Computed values

We ran r2SCAN meta-GGA on trigonal Ra<sub>3</sub>Bi<sub>2</sub>MgO<sub>9</sub> (P-3m1) and found that its cell volume per atom is 15.4 Å³ per atom.
When Fr2RbEuCl6 (R-3m) is calculated with r2SCAN+rVV10 shifted to the HSE06 gap, the refractive index n (λ → ∞) is 1.60, the optical permittivity ε<sub>opt</sub> is 2.55, the n at 589 nm is 1.63, the birefringence in the long-wavelength limit is 0.005, the birefringence at a wavelength of 589 nm is 0.010 and the Abbe number (ν<sub>d</sub>) is 19.
When Ca4Mg2Ag5 (Ibam) is calculated with r2SCAN meta-GGA, the calculated electronic band gap is 0.00 eV.
When monoclinic Li<sub>2</sub>GeSe<sub>3</sub> (Cc) is calculated with r2SCAN shifted to the HSE06 gap, the calculated optical absorption onset relative to E<sub>g</sub> is 0.03 eV, the threshold energy for direct absorption of 10 per micrometer is 3.11 eV, the α at 589 nm (direct transitions only) is 0.00 per μm and the maximum theoretical PV efficiency for a 0.5-micrometer-thick absorber (direct absorption only) is 17.0 %.
We ran r2SCAN meta-GGA on orthorhombic LaIrSn<sub>2</sub> (Immm) and found that its R(450 nm) is 43 %, its R(550 nm) is 45 %, its R(633 nm) is 43 % and its R(650 nm) is 42 %.
We ran r2SCAN meta-GGA on ZnV2S4 (Ima2) and found that its zinc electric field gradient (V<sub>zz</sub>) is 3.57 ×10²¹ V/m², its asymmetry parameter of the electric field gradient at Zn is 0.57, its size of the Zn NMR quadrupolar coupling C<sub>Q</sub> is 10.5 MHz and its highest nuclear quadrupole resonance frequency of zinc is 2.99 MHz.
When tetragonal BaGeAs<sub>2</sub> (I-42d) is calculated with r2SCAN+SOC, the magnitude of the valence-band spin splitting is 5 meV, the linear-in-k valence-band spin-splitting parameter is 0.20 eV Å and the energy separation of the spin-split conduction bands is 14 meV.
When tetragonal LuIn<sub>2</sub>Sn (P4/mmm) is calculated with r2SCAN meta-GGA, the size of the In NMR quadrupolar coupling C<sub>Q</sub> is 161 MHz, the highest nuclear quadrupole resonance frequency of indium is 26.2 MHz, the tin electric field gradient (V<sub>zz</sub>) is 21.1 ×10²¹ V/m² and the asymmetry parameter of the electric field gradient at Sn is 0.00.
When monoclinic TaPd<sub>8</sub>Zn<sub>2</sub> (C2/m) is calculated with r2SCAN meta-GGA, the 5d orbital population per Ta atom (occupied states) is 3.6, the centroid of the occupied Ta 5d PDOS (E<sub>F</sub> = 0) is -3.42 eV, the 4d orbital population per Pd atom (occupied states) is 9.4, the centroid of the occupied Pd 4d PDOS (E<sub>F</sub> = 0) is -3.05 eV, the 3d orbital population per Zn atom (occupied states) is 10 and the centroid of the occupied Zn 3d PDOS (E<sub>F</sub> = 0) is -7.24 eV.
We ran HSE06 hybrid DFT on cubic NaBaFeAmO<sub>6</sub> (F-43m) and found that its calculated direct band gap is 1.79 eV.
We ran r2SCAN+rVV10 on orthorhombic Sr<sub>3</sub>Pd<sub>4</sub>Bi<sub>4</sub> (Immm) and found that its N(E<sub>F</sub>) with SOC is 0.45 per eV per atom.
We ran r2SCAN meta-GGA on orthorhombic Rb<sub>2</sub>LiPO<sub>4</sub> (Cmc2<sub>1</sub>) and found that its compression modulus is 40 GPa.
When orthorhombic LaCoGe<sub>3</sub> (Cmmm) is calculated with r2SCAN meta-GGA, the volume magnetization μ<sub>0M</sub> is 0.074 T and the Fermi-level spin polarization is -12 %.
We ran r2SCAN meta-GGA on hexagonal LaPdP (P6<sub>3</sub>/mmc) and found that its CIELAB lightness L* is 74, its CIE a* is 3, its colour coordinate b* is 8 and its C*<sub>ab</sub> is 8.
We ran r2SCAN+rVV10 on orthorhombic VSbSe<sub>3</sub> (Pnma) and found that its site-averaged V spin moment (incl. induced contributions) is 2 Bohr magnetons.
We ran r2SCAN meta-GGA on orthorhombic Ca<sub>3</sub>Ir<sub>2</sub>Ge<sub>2</sub> (Pbcm) and found that its N(E<sub>F</sub>) with SOC is 0.32 per eV per atom.